First-principles data

Crystal & Space group & Case & Method & Remark & Result & experimental value \\
\hline
Cu3Au-type Ag$_{3}$Au & - & (111) surface plane, slab thickness = 4.7 Å & PET-MAD-S 1.6 (machine-learned potential) & - & surface energy γ 0.92 J/m2 & - \\
WTaS$_{4}$ & P$\bar{6}$m2 & - & PBEsol & - & DOS near E$_{F}$ (about ±0.4 eV) 0.328 states/eV per atom & - \\
NaBiSeTe & R3m & (11-20) surface, 8.7 Å film & PW91 & - & CBM depth below vacuum 3.56 eV & - \\
bunsenite (NiO) & - & (001) surface plane, slab thickness = 4.2 Å & MACE-MPA-0 (machine-learned potential) & not the ground state & surface energy γ 1.48 J/m2 & - \\
W$_{2}$S$_{3}$Se & P2/m & atomically thin sheet, 4L & rVV10 & - & CBM depth below vacuum 3.94 eV & - \\
NaCl-type ThSb & - & (001) surface plane, slab thickness = 12.6 Å & PBEsol & - & computed energy gap 0.00 eV & - \\
O3-ScNaO$_{2}$ & - & (11$\bar{2}$0) surface plane, slab thickness = 6.3 Å & PBEsol & - & surface energy γ 1.47 J/m2 & - \\
CdS & I$\bar{4}$m2 & arsenic substitutional on sulfur, -0.5% biaxial strain in the (001) plane, 1/16 doping & PBE+D3 & - & computed widest DOS gap near the Fermi level E$_{F}$ 0.727 eV; computed electronic gap between occupied and empty levels 0.000 eV & undoped CdS (wurtzite, P63mc): band gap 2.5 eV \\
Si$_{4}$Ge$_{2}$CSn & Pm & - & r²SCAN & doubtful: the cell and its end members may not have kept one structure & alloy formation enthalpy from the Pm parent compounds Si$_{4}$Ge$_{3}$Sn and Si$_{4}$C$_{3}$Sn 20.07 meV atom⁻¹ & - \\
HgCdMgSe$_{3}$ & P3m1 & neutral magnesium-site vacancy, 24-atom host supercell & r²SCAN & - & average outward displacement of the defect's nearest neighbors -0.065 Å; maximum displacement of a host atom from its unrelaxed position 0.190 Å & - \\
TiH$_{2}$ & - & thin (101)-oriented layer, ca. 8 Å thick, outermost hydrogen exchanged for oxygen & LDA & doubtful & DOS near E$_{F}$ (about ±0.2 eV) 0.363 states/eV per atom & - \\
InGaSe2 & P63mc & sheet, 1 layer & LDA & - & E$_{f}$ -0.47 eV/atom & - \\